- polar orthorhombic HfO₂ in Pca2₁, No. 29, C_O center, O site with 4 Hf ligands, mean bond length 2.18 Å, net spin moment 1 μB when the charge is -1 and 0 μB when it is -2: r2SCAN meta-GGA (remark: such energies were too low in their lab check) classical (Franck-Condon) emission energy for radiative electron capture at charge -1 1.55 eV, Franck-Condon photoionization energy for electron release from charge -2 3.54 eV, vertical emission energy for radiative hole capture at charge state -2 1.39 eV, vertical photoionisation energy for hole release from charge state -1 3.39 eV